When the band of the symmetric C-H stretch of CH3 bonded to In (2 modes per cell) at the reacting site after the step Hf-O-H* + InMe3 → Hf-O-InMe2* + CH4 (earlier: HfCl4 binds at O-H and loses Cl as HCl, then H2O replaces the grafted group's Cl with OH, releasing HCl (three times)) on α-cristobalite SiO2(101) with 4.9 single silanols per nm² (1.6 nm² cell) is calculated with rev-vdW-DF2 (remark: such values missed their lab check in r2SCAN+rVV10; the product may have lower forms), the harmonic wavenumber (intensity-weighted mean) is 2956 cm-1.